Simulation summary

Hf₂WN₃ (space group Immm, no. 71) was studied in r2SCAN, where its formation energy from the elements equals -1.23 eV per atom. CuAg₂Al (space group I4/mmm, no. 139) was studied in RPA@r2SCAN, where its formation energy from the elements equals -0.04 eV per atom. Within r2SCAN, Ta₄Rh₃Au₅ (space group Cm, no. 8) is found to have a formation energy from the elements of -0.21 eV per atom. Pb4S2SeTe (space group C2/m) was studied in TM (remark: doubtful: it includes the strain energy of another functional's geometry), where its formation energy from the elements equals -0.52 eV per atom. PdPtNi₈ (space group P4/m, no. 83) was studied in PET-OMat-S (machine-learned potential), where its formation energy from the elements equals -0.02 eV per atom. Within PBEsol, GaTaSe₄ (space group P2/c, no. 13) is found to have a formation energy from the elements of -0.50 eV per atom. Within LDA, Ba₃Au₂Zn₂As₄ (space group P3̄m1, no. 164) (remark: doubtful: it includes the strain energy of another functional's geometry) is found to have a formation energy from the elements of -0.78 eV per atom. Within RPA@r2SCAN, ZrNbCN (space group P4/mmm, no. 123) is found to have a formation energy from the elements of -1.20 eV per atom.